Simulation summary

When BaZn<sub>2</sub>Ga<sub>2</sub> (space group P4/nmm) is calculated with PET-OMat-S (machine-learned potential), the cell volume per atom is 22.9 Å³/atom. We ran PBE+D3(BJ) on BiSbI<sub>6</sub> (space group R3) and found that its cell volume per atom is 41.3 Å³/atom. We ran DFT-PBEsol on Au4Al5Ga3 (space group P-43m) and found that its cell volume per atom is 18.2 Å³/atom. We ran r2SCAN+D3(BJ) on WSSe (space group P-3m1) and found that its cell volume per atom is 19.2 Å³/atom. When CuAgI2 (space group P-4m2) is calculated with GFN1-xTB (tight binding), the cell volume per atom is 32.7 Å³/atom. When In<sub>5</sub>GaAl<sub>2</sub>Sb<sub>8</sub> (space group Imm2) is calculated with PET-MAD-S 1.6 (machine-learned potential), the cell volume per atom is 32.8 Å³/atom. When MgZn3Ge4O12 (space group C2) is calculated with SevenNet-l3i5 (machine-learned potential), the cell volume per atom is 12.3 Å³/atom. We ran DFT-PBEsol on Hf<sub>2</sub>N<sub>2</sub>O (space group Cm) and found that its cell volume per atom is 11.6 Å³/atom.